First-principles data

Q: What does HSE06 give for AlIn5P6 [R3, #146]?
A: The calculated bandgap energy is 1.82 eV.

Q: What does AM05 give for ordered TiTa0.5Nb0.5C2 [Pmmm, #47]?
A: The calculated bandgap energy is 0.00 eV.